Computed values

Task: estimate the DFT (r2SCAN) result for an O atom (bonded to 1 In, 1 Ga and 1 Zn; 3.28 Å from the defect) at an O vacancy holding one H (charge +1; as H on metal; the missing O was bonded to 1 In, 1 Ga and 2 Zn; nearest metals Zn at 1.6 Å, In at 2.2 Å, Zn at 2.6 Å, Ga at 3.1 Å and In at 3.4 Å) in amorphous InGaZnO4 quenched at 270 K/ps (remark: such values missed their lab check; a learned potential made the glass; includes a lasting rearrangement of the glass).
Answer: ¹⁷O quadrupolar coupling constant C_Q 5.88 MHz and asymmetry parameter of the nuclear quadrupole interaction 0.14